With DD-r²SCAN, we obtain for a Na atom occupying a Ga lattice site in monoclinic Ga2O3 (in its lowest form at each charge) (remark: not checked against measurements) a minimum eigenvalue of the elastic dipole tensor P(q = -2), electron chemical potential at the VBM (positive for a defect that expands the host) of 9.6 eV, an intermediate principal value of the elastic dipole tensor (positive = expansive) for charge state -2, Fermi level at the VBM of 10.2 eV and a largest principal value of the elastic dipole tensor in charge state -2 with the Fermi level at the VBM (positive for lattice expansion) of 13.7 eV.

With hybrid DFT (HSE06), we obtain for a B–O defect pair (B_Si–O_i) in 4H-SiC (in its lowest form at each charge) (remark: not checked against measurements) a lowest principal elastic dipole moment at charge 0 (positive sign: defect expands the lattice) of -3.3 eV, a second-largest principal component of the elastic dipole tensor for charge state 0 (positive if the defect expands the lattice) of 8.0 eV and a largest principal value of the elastic dipole tensor in charge state 0 (positive for lattice expansion) of 19.4 eV.

With hybrid DFT (HSE06), we obtain for a H–O defect pair (H_i–O_i) in baddeleyite-type HfO2 (in its lowest form at each charge) (remark: the pair may not be bound; the supercell may bias an open shell's anisotropy; not checked against measurements) a minimum eigenvalue of the elastic dipole tensor P(q = +2), electron chemical potential at the VBM (positive for a defect that expands the host) of 1.1 eV, an intermediate principal value of the elastic dipole tensor (positive = expansive) for charge state +2, Fermi level at the VBM of 15.1 eV and a largest principal value of the elastic dipole tensor in charge state +2 with the Fermi level at the VBM (positive for lattice expansion) of 20.0 eV.

Calculations on a P–vacancy defect pair (P_N–V_N) in GaN (in its lowest form at each charge) with DD-r²SCAN (remark: not checked against measurements) yield a minimum eigenvalue of the elastic dipole tensor P(q = -1), electron chemical potential at the VBM (positive for a defect that expands the host) of 5.5 eV, an intermediate principal value of the elastic dipole tensor (positive = expansive) for charge state -1, Fermi level at the VBM of 12.4 eV and a largest principal value of the elastic dipole tensor in charge state -1 with the Fermi level at the VBM (positive for lattice expansion) of 30.7 eV.

Calculations on Ge on Al's site next to Si on Al's site in wurtzite AlN (P63mc) (in its lowest form at each charge) with DFT (r2SCAN) (remark: not checked against measurements) yield a lowest principal elastic dipole moment at charge 0 (positive sign: defect expands the lattice) of 1.0 eV, a second-largest principal component of the elastic dipole tensor for charge state 0 (positive if the defect expands the lattice) of 1.6 eV and a largest principal value of the elastic dipole tensor in charge state 0 (positive for lattice expansion) of 16.1 eV.

Calculations on a H interstitial defect in α-Al2O3 (R-3c) (in the lowest form on its migration path) with DFT (r2SCAN) (remark: not checked against measurements) yield a minimum eigenvalue of the elastic dipole tensor P(q = -1), electron chemical potential at the VBM (positive for a defect that expands the host) of -6.5 eV, an intermediate principal value of the elastic dipole tensor (positive = expansive) for charge state -1, Fermi level at the VBM of 16.6 eV and a largest principal value of the elastic dipole tensor in charge state -1 with the Fermi level at the VBM (positive for lattice expansion) of 16.6 eV.

With DFT (r2SCAN), we obtain for a vacancy–H defect pair (V_O–H_i) in InGaZnO4 (P2/m) (with its cations ordered, in its lowest form at each charge) (remark: not checked against measurements) a minimum eigenvalue of the elastic dipole tensor P(q = +1), electron chemical potential at the VBM (positive for a defect that expands the host) of -3.4 eV, an intermediate principal value of the elastic dipole tensor (positive = expansive) for charge state +1, Fermi level at the VBM of -0.8 eV and a largest principal value of the elastic dipole tensor in charge state +1 with the Fermi level at the VBM (positive for lattice expansion) of 3.4 eV.